Computed values

HSE run on GeSi₃ (P-4m2, tetragonal), substitutional niobium impurity at the germanium site (Nb_Ge), chemically ordered alloy finished: r_min(Nb–Si), charge state q = +1 = 2.45 Å, niobium displacement from the lattice site in the +1 charge state = 0.88 Å, r_min(Nb–Si), charge state q = 0 = 2.46 Å, niobium displacement from the lattice site in the 0 charge state = 0.57 Å, r_min(Nb–Si), charge state q = -1 = 2.49 Å, niobium displacement from the lattice site in the -1 charge state = 0.03 Å